Simulation summary

Compound & Case & Method & Remark & Result \\
\hline
InGaZnO4 (R3m) with Sb on 6.25% of the Ga sites (7.7×10²⁰ cm⁻³) & crystal with Ga and Zn in separate layers, periodic array of neutral dopants, at the undoped r2SCAN lattice, no spin-orbit coupling & LAK on r2SCAN geometries & not checked against measurements & change in VBM energy due to doping, with the host atom cores as reference -0.001 eV; valence-band-edge spectral weight after doping 98 %; antimony character of the valence band edge 0.1 % \\
crystalline silicon (Fd-3m) with 2.3×10²⁰ cm⁻³ of antimony impurities occupying 0.463% of the lattice sites & periodically repeated neutral dopants, lattice constants fixed at the undoped r2SCAN values, no SOC & LAK on r2SCAN geometries & not checked against measurements & change in VBM energy due to doping, with the host atom cores as reference -0.013 eV; valence-band-edge spectral weight after doping 100 %; antimony character of the valence band edge 0.7 %; doping-induced conduction band edge shift (aligned at the host cores) -0.025 eV; unfolded spectral weight of the conduction band minimum 99 %; Sb share of the CB edge 2.0 % \\